{"formula": "CoNiCu2", "sg": "R-3m", "case": "(11-20) surface, 7.4 Å film", "xc": "r2SCAN", "remark": "doubtful: it includes the strain energy of another functional's geometry", "surface energy [J/m2]": 2.19}
{"formula": "BaAgZn2 (11-20) surface", "sg": "R3m, No. 160", "case": "slab thickness = 4.5 Å", "xc": "LDA", "work function [eV]": 3.10}
{"formula": "Cs2NaTiBr6 (1 1 0) surface", "sg": "Fm-3m, No. 225", "case": "slab thickness = 11.5 Å", "xc": "HSE06", "theoretical band gap [eV]": 2.26}
{"formula": "WMo2Ge6", "sg": "Fmmm", "case": "(001) surface, 14.0 Å film", "xc": "PBEsol", "surface energy [J/m2]": 1.94}
{"formula": "Np4As3P", "sg": "Im-3m, No. 229", "xc": "PBEsol", "density of states within about 0.4 eV of the Fermi level [states/eV per atom]": 2.371, "spin polarisation near the Fermi level [%]": 89.49, "largest spin moment on one atom [μB]": 3.468, "shear modulus (Hill average) [GPa]": 31.47, "Young's modulus (Hill average) [GPa]": 86.36, "Poisson's ratio (Hill average)": 0.372}
{"formula": "Ti2SbTe2", "sg": "R-3m", "case": "sheet, 3 layers", "xc": "HSEsol", "theoretical band gap [eV]": 0.00}
{"formula": "Y2InN", "sg": "R-3m, No. 166", "case": "C atom occupying a N lattice site (CN), on 1 of 7 sublattice sites", "xc": "PET-MAD-S 1.6 (machine-learned potential)", "substitution energy [eV]": 2.47}
{"formula": "Ba3Sr4O7", "sg": "Immm", "case": "Se substituting for O (site 4 of 4), 1 in 14", "xc": "AM05", "theoretical widest gap near the Fermi level [eV]": 2.363, "theoretical gap between filled and empty levels [eV]": 2.363}